DFT results

Calculations on triclinic Ag$_{16}$Cd$_{7}$RhGe$_{8}$Te$_{8}$Se$_{24}$ (P1, no. 1) with r2SCAN+rVV10 yield a magnetization M of 0.00 μ_B/atom. With G₀W₀@r2SCAN, we obtain for tetragonal Pb$_{3}$SnTe$_{4}$ (P4/mmm, no. 123) a calculated G₀W₀ gap of 0.71 eV. With r²SCAN, we obtain for monoclinic Na$_{2}$Ti$_{6}$O$_{13}$(100) surface (C2/m, no. 12) a VBM depth below vacuum of 6.78 eV. Calculations on monoclinic AgGaTeS (Cc, no. 9) with G0W0 with spin-orbit coupling yield a calculated E$_{g}$ of 1.65 eV. Calculations on monoclinic RaGe$_{7}$N$_{10}$(010) surface (Pc, no. 7) with r²SCAN yield a γ$_{surf}$ of 1.65 J m-2. With r²SCAN, we obtain for Pt2Si (P-62m) a bulk modulus of 218 GPa. Calculations on CaLaPt (Pnma) with r²SCAN yield a theoretical density of 7.37 g/cm^3, a decomposition energy ΔE$_{d}$ (compound minus competing phases) of 33 meV per atom, a crystal binding energy relative to isolated atoms of 4.75 eV atom⁻¹ and a N(E$_{F}$) of 0.78 per eV per atom. With HSE06, we obtain for monoclinic GeS$_{2}$ (P2$_{1}$/c, no. 14) a calculated min. direct gap of 3.65 eV and a bandgap calculated with spin–orbit coupling (SOC) of 3.36 eV. In experiments on GeS2 (amorphous), the optical gap is 3.2 eV (298 K, approximate). Calculations on rhombohedral Al$_{31}$VO$_{48}$ (R3, no. 146) with r²SCAN yield a modulus of elasticity in shear of 159 GPa and a modulus of elasticity in tension of 394 GPa. Calculations on the (021) surface of Ga5Pb (Cmmm) with r²SCAN (remark: perhaps lowered by a distortion) yield a γ$_{surf}$ of 0.18 J m-2. With r²SCAN, we obtain for orthorhombic Nb$_{3}$V(010) surface (Cmcm, no. 63) a γ$_{surf}$ of 2.17 J m-2. Calculations on the (40-3) surface of Ga4SiO8 (C2/m) with r²SCAN yield a γ$_{surf}$ of 1.16 J m-2. Calculations on orthorhombic Mn$_{5}$Ir (Cmmm, no. 65) with r²SCAN yield a mean E$_{vac}$ for a set of vacancies of 1.71 eV. Calculations on rhombohedral Nb$_{7}$Zn$_{6}$(11$\bar{2}$3) surface (R$\bar{3}$m, no. 166) with r²SCAN yield a γ$_{surf}$ of 2.23 J m-2. With r²SCAN, we obtain for tetragonal Sc$_{16}$MnAl$_{47}$ (I4/mmm, no. 139) (no spin) a theoretical density of 3.12 g/cm^3, a crystal binding energy relative to isolated atoms of 4.15 eV atom⁻¹ and a N(E$_{F}$) of 0.362 per eV per atom. With r²SCAN, we obtain for tetragonal Ni$_{5}$Pt$_{4}$ (I4/mmm, no. 139) a heat of formation of -0.10 eV atom⁻¹. Calculations on cubic ScTi$_{3}$N(221) surface (Pm$\bar{3}$m, no. 221) with r²SCAN yield a γ$_{surf}$ of 1.82 J m-2. Calculations on Ca2(O2)F2 (C2/m) with r2SCAN+rVV10 yield an electron band mass of 1.47 m_e. Calculations on orthorhombic Ta$_{3}$C$_{2}$(103) surface (Immm, no. 71) (slab: large) with RPBE yield a DFT-RPBE CO adsorption energy of -2.616 eV. Calculations on orthorhombic Sc$_{4}$PdTe (Pnma, no. 62) with r²SCAN (remark: the magnetic order is undecided) yield a magnetization M of 0.00 μ_B/atom. With r2SCAN+rVV10, we obtain for In4Sb3P (Pmm2) a heat of formation of -0.21 eV atom⁻¹. With r²SCAN, we obtain for monoclinic Nb$_{12}$Fe$_{12}$GeSi$_{23}$ (Pm, no. 6) (no spin) a cell volume per atom of 13.1 Å^3/atom. With r²SCAN, we obtain for cubic Nb$_{6}$RuPd(110) surface (Pm$\bar{3}$, no. 200) a γ$_{surf}$ of 2.77 J m-2. With r2SCAN+rVV10, we obtain for defect chalcopyrite CdGa$_{2}$S$_{4}$ (I$\bar{4}$, no. 82) a magnetization M of 0.00 μ_B/atom.